Calculated properties

Calculations on K3P11 (Pbcn) with r2SCAN+rVV10 yield a shear modulus of 5.7 GPa, a Young's modulus of 15.2 GPa, a Poisson ratio of 0.34, a density of 2.05 g/cm³, a hydrostatic bulk modulus of 15.1 GPa and a universal anisotropy index of 0.91.
With r2SCAN+rVV10, we obtain for Ge3SeS2 (P2_1/m, No. 11) a shear modulus of 20.8 GPa, a Young's modulus of 50.8 GPa, a Poisson ratio of 0.22, a density of 4.60 g/cm³, a hydrostatic bulk modulus of 27.2 GPa and a universal anisotropy index of 1.2.